## β-ZrF4(100) with one extra ZrF4 unit, ligand transfer F* + Si(CH3)3(NMe2) → NMe2* + SiF(CH3)3, which hands NMe2 to the added Zr atom (originally bonded to 6 F), simulation cell with a 1.54 nm² cross-section parallel to the surface
r2SCAN+rVV10 results
N-Zr distance at the transition state (a bond that the reaction forms): 2.10 Å
Si-F distance at the transition state (a bond that the reaction forms): 1.81 Å
Si-N distance at the transition state (a bond that the reaction breaks): 2.51 Å
F-Zr distance at the transition state (a bond that the reaction breaks): 2.11 Å
lower bound on the transition state's imaginary frequency: 172 cm-1